Simulation summary

r2SCAN gives Mn4GaAl in Cmmm (-2.4% biaxial strain in the (001) plane) a lowest optical phonon frequency at Γ (imaginary shown as negative) of 208.2 cm⁻¹.

PET-OMAD-S (machine-learned potential) gives SnSi5 in I-4m2 (+3% uniaxial strain along [001], other dimensions held) an elastic strain energy of 6.864 meV/atom and a uniaxial tensile stress (negative in compression) of 3.329 GPa.

optB88-vdW gives Pb2CdSnTe4 in P4mm (-0.8% biaxial strain in the (110) plane) a volume per atom of 33.8 Å³ per atom.

MACE-MPA-0 (machine-learned potential) predicts that sodium bismuth hafnium oxide (NaBiHf2O6) in R3 (+2% strain applied along the [11-20] axis) has a volume per atom of 13.9 Å³ per atom.

r2SCAN predicts that the Zr-Ag-In compound ZrAg2In in P4mm has an a-axis length of 3.193 angstrom, a unit-cell edge length c of 7.713 angstrom, a crystal density of 8.907 g/cm^3 and a mean nearest-neighbour distance of 2.915 angstrom.

LDA predicts that the Mg-Au-In compound Mg2AuIn in Cmmm has a mean density of states in a window of roughly ±0.2 eV centred on EF of 0.287 states/eV per atom and an average Fermi velocity of 10.63 10⁵ m/s.

PET-OMat-S (machine-learned potential) predicts that GaAl3P3Sb in R3m has a bulk modulus B of 69 GPa.

PBEsol gives calcium mercury germanide (Ca2HgGe) in Fm-3m a lowest optical phonon frequency at Γ (imaginary shown as negative) of 67.33 cm⁻¹.

PET-OMat-S (machine-learned potential) gives A15 Mo3Sn in Pm-3n (remark: without LO-TO splitting) a highest optical phonon frequency at Γ of 238 cm⁻¹.

PBEsol predicts that Pb4ZnS3Se2 in I4mm (remark: doubtful: the gap is so narrow that the bands may be inverted) has a conduction-band effective mass of 0.22 m0.

r2SCAN predicts that silver zinc indium oxide (AgZn2InO4) in I-42m (remark: without LO-TO splitting) has a highest optical phonon frequency at Γ of 576 cm⁻¹.

r2SCAN predicts that ordered In0.75Al0.25As in P3m1 (-0.75% equibiaxial strain in (0001)) (remark: without LO-TO splitting) has a highest optical phonon frequency at Γ of 356 cm⁻¹.